Computed values

the gas-phase reaction SiH3Et → SiH4 + C2H4 was studied in ωB97M(2)//PBE0-D3(BJ) (remark: not checked against measurements), where its enthalpy of activation at 298 K (one step) equals 338.8 kJ/mol.
the gas-phase reaction Si(CH3)3(N(C(CH3)(NCH3))(CH3)) → CH3NC(CH3)NCH2 + SiH(CH3)3 was studied in PBE0-D3(BJ) (remark: the same calculation in ωB97M-V missed its lab check on main-group barriers), where its activation enthalpy at 298 K (one step) equals 297.0 kJ/mol and its single-step activation entropy at 298 K and 1 bar equals -11 J/(mol K).